Task: estimate the DFT-r2SCAN result for Sc3Cu9Ga2 in Immm.
Answer: unscreened Drude ħω_p 4.33 eV, smallest principal Drude plasma energy ħω_p 3.81 eV, position of the lowest plasmon resonance 13.31 eV, plasmonic FOM (−Re ε/Im ε) at 633 nm 0.86, αs (opaque sample) 33 % and light transmittance τv of a 10 nm layer 35 %

Task: estimate the DFT-r2SCAN result for NiRh5Zn4 in P4/mmm.
Answer: unscreened Drude ħω_p 5.95 eV, smallest principal Drude plasma energy ħω_p 4.87 eV, position of the lowest plasmon resonance 19.31 eV, plasmonic FOM (−Re ε/Im ε) at 633 nm 0.22, αs (opaque sample) 34 % and light transmittance τv of a 10 nm layer 25 %

Q: What does DFT-r2SCAN give for Y2RhCu2 in C2/m?
A: The unscreened Drude ħω_p is 3.37 eV, the smallest principal Drude plasma energy ħω_p is 2.80 eV, the position of the lowest plasmon resonance is 12.54 eV, the plasmonic FOM (−Re ε/Im ε) at 633 nm is 0.17, the αs (opaque sample) is 41 % and the light transmittance τv of a 10 nm layer is 26 %.

Task: estimate the DFT-r2SCAN result for ScAu2Zn2 in P21/m.
Answer: unscreened Drude ħω_p 4.45 eV, smallest principal Drude plasma energy ħω_p 3.30 eV, position of the lowest plasmon resonance 11.81 eV, plasmonic FOM (−Re ε/Im ε) at 633 nm 0.42, αs (opaque sample) 36 % and light transmittance τv of a 10 nm layer 24 %

Q: What does DFT-r2SCAN give for SrLaCu10 in Pmmm?
A: The unscreened Drude ħω_p is 4.59 eV, the smallest principal Drude plasma energy ħω_p is 3.67 eV, the position of the lowest plasmon resonance is 8.09 eV, the plasmonic FOM (−Re ε/Im ε) at 633 nm is 0.86, the αs (opaque sample) is 30 % and the light transmittance τv of a 10 nm layer is 40 %.

Q: What does DFT-r2SCAN give for BaSr2In in Immm?
A: The unscreened Drude ħω_p is 2.86 eV, the smallest principal Drude plasma energy ħω_p is 2.67 eV, the position of the lowest plasmon resonance is 8.70 eV, the plasmonic FOM (−Re ε/Im ε) at 633 nm is 0.57, the αs (opaque sample) is 44 % and the light transmittance τv of a 10 nm layer is 50 %.

Task: estimate the DFT-r2SCAN result for Ca6AgGa5 in Cmmm.
Answer: unscreened Drude ħω_p 5.11 eV, smallest principal Drude plasma energy ħω_p 4.87 eV, position of the lowest plasmon resonance 11.30 eV, plasmonic FOM (−Re ε/Im ε) at 633 nm 0.83, αs (opaque sample) 31 % and light transmittance τv of a 10 nm layer 40 %

Task: estimate the DFT-r2SCAN result for Sc3PdPt2 in P-3m1.
Answer: unscreened Drude ħω_p 5.97 eV, position of the lowest plasmon resonance 11.46 eV, plasmonic FOM (−Re ε/Im ε) at 633 nm 0.82, αs (opaque sample) 36 %, light transmittance τv of a 10 nm layer 53 % and spectral width of the indefinite-permittivity range 0.00 eV